Formula & Symmetry & Method & Mean atomic volume [Å³ per atom] \\
\hline
Na$_2$TaSbO$_6$ & R$\bar{3}$ & DFT-HSE06 & 11.6 \\
PtI3Cl & P-1 & r2SCAN+rVV10 & 32.5 \\